Nb4V2Cu3Au (space group Amm2) was studied in PET-OMAD-S (machine-learned potential), where its S-wave velocity of the polycrystalline material equals 2.188 km s⁻¹ and its elastic Debye temperature θD equals 299.1 K. MgSeO4 (space group I-4) (-1.5% (001) biaxial strain) was studied in r2SCAN+D4, where its relative permittivity εr (electronic contribution, averaged over directions) equals 2.124, its n_avg (long-wavelength limit, mean over directions) equals 1.458 and its birefringence (ne − no) equals 0.008. Within HSE06, V2Ni2PtPd (space group Pmm2) is found to have a calculated bandgap energy of 0.00 eV. Ti4PdAg3 (space group P4/mmm) was studied in r2SCAN, where its mass density equals 7.871 g/cm³, its average nearest-neighbor distance equals 2.783 Å, its lattice parameter a equals 2.793 Å, its c-axis lattice parameter equals 16.80 Å and its mean distance between the Ti site and its first-shell neighbors equals 2.937 Å. Within PBEsol, LaMoN3 (space group Pmc21) (+1.6% uniaxial strain along [010], other dimensions held) is found to have a lowest Γ-point phonon frequency excluding acoustic modes (imaginary reported as negative) of -144.0 cm⁻¹. Ge5SSe2Te2 (space group R-3m) was studied in r2SCAN, where its V/N equals 23.4 Å³/atom. NaC2O2 (space group C2/m) was studied in AM05 (remark: doubtful), where its calculated Eg^dir equals 2.256 eV. Within HSE06, SrCa2Ga4 (space group Immm) (+3.6% (001) biaxial strain) (remark: doubtful: differences from other cells or methods may come from unequal k-meshes, smearings or other settings; without LO-TO splitting) is found to have an ω_max(Γ) of 194 cm⁻¹.